Simulation summary

Calculations on BaSrHf2O6 (space group P4/mmm) with DFT (PBE) yield a calculated electronic band gap of 3.66 eV.
Calculations on the (111) facet of Pt (platinum) (film thickness 16.0 Å) with DFT (PBE) yield an E_surf of 1.56 J m-2. Experiment gives Pt (Fm-3m) a mean surface energy of 2.28 J/m² (at the melting point).
Calculations on Al substituting for Si (site 2 of 3) in Ge3Si3C2 (space group P3m1) (1 in 12) with DFT (LDA) yield an electronic DOS in a window of about ±0.4 eV centered on the Fermi energy of 0.212 states/eV per atom.
Calculations on a film, in (10-10) orientation, of CdSe (cadmium selenide) (t ≈ 15 Å, outermost Se atoms replaced with Te) with hybrid DFT (HSE06) yield a calculated electronic band gap of 1.45 eV.
Calculations on the (0001) surface of hcp Li (space group P63/mmc) (5.1 Å film) with DFT (PBE) yield an electronic DOS in a window of about ±0.2 eV centered on the Fermi energy of 0.535 states/eV per atom.
Calculations on HfNbO8TiW (space group Pm) with DFT (PBE) yield an electronic DOS in a window of about ±0.4 eV centered on the Fermi energy of 0.421 states/eV per atom.
With optB88-vdW, we obtain for a (110)-oriented C2TaTi surface (space group P4/mmm) (film thickness 11.0 Å) (remark: doubtful: it includes the strain energy of another functional's geometry) an E_surf of 1.90 J m-2.
With DFT (PBE), we obtain for the (010) facet of BiSb (bismuth antimonide) (space group P2_1/m) (film thickness 6.7 Å) an electron affinity χ of 4.30 eV.